First-principles data

A neutral Mg vacancy (next to 2 Cu and 10 Mg) in Mg14NbCu (P-6m2) (48-atom cell, from the pure elements) was studied in PBEsol, where its ΔEf equals 0.73 eV.
The (110) surface of NiAl4 (I4/mmm) (3.9 Å film) was studied in r²SCAN, where its calculated electronic band gap equals 0.00 eV.
Hf4CN3 (P-3m1) was studied in PBEsol, where its ΔHf equals -1.59 eV atom⁻¹.
the La6GaSn2(10-10) surface (P-62m) (21.2 Å film) was studied in r²SCAN, where its work function φ equals 2.62 eV.
Within r2SCAN-L, a substitutional chromium impurity at the molybdenum site in Chevrel-phase Mo3S4 (1 in 12) (remark: doubtful: it includes the strain energy of another functional's geometry) is found to have a substitution energy E_sub of 0.33 eV.
Within MS-B86bl, a substitutional nickel impurity at the palladium site (14-fold site) in MgYPd5P2 (P4/mmm) (1 in 20) is found to have a density of states within about 0.4 eV of the Fermi energy of 0.283 states/eV per atom.
Within r²SCAN, the (100) surface of CaCo2SiP (I4mm) (3.8 Å film) is found to have a surface energy γ of 1.76 J m⁻².
The (110) surface of Hf5NbRh4 (P4/mmm) (9.3 Å film) was studied in HSE06 (remark: doubtful: it includes the strain energy of another functional's geometry), where its surface energy γ equals 1.74 J m⁻².
La2Pt3As (Fmmm) was studied in PBEsol, where its density of states within about 0.4 eV of the Fermi energy equals 0.491 states/eV per atom.
Within r²SCAN, the Y2ZrRh3(10-10) surface (P-3m1) (4.1 Å film) is found to have a surface energy γ of 1.53 J m⁻².
the digallium pentatelluride(101) surface (I4/m) (15.4 Å film) was studied in rSCAN (remark: doubtful: it includes the strain energy of another functional's geometry), where its surface energy γ equals 0.28 J m⁻².
Within PBEsol, the CdGa2SnO6(001) surface (C2/c) (11.1 Å film) is found to have a conduction band minimum below the vacuum level of 5.47 eV.
Within r2SCAN+SOC, the (10-10) surface of Mg6IrPd2 (P-3m1) (7.9 Å film) (remark: doubtful) is found to have a density of states within about 0.2 eV of the Fermi energy of 0.407 states/eV per atom.
TaNb3S8 (R-3m) was studied in r2SCAN+D3(BJ), where its ΔHf equals -1.25 eV atom⁻¹.
A neutral rhodium antisite on the hafnium site (next to 9 Hf and 4 Rh) in Hf4RhCu (P4/mmm) (24-atom cell) was studied in r²SCAN, where its density of states within about 0.4 eV of the Fermi energy equals 0.701 states/eV per atom.
A neutral In vacancy in InGa3As2Sb2 (C2) (32-atom cell, from the pure elements) was studied in HSE06 (remark: doubtful: it includes the strain energy of another functional's geometry), where its ΔEf equals 3.25 eV.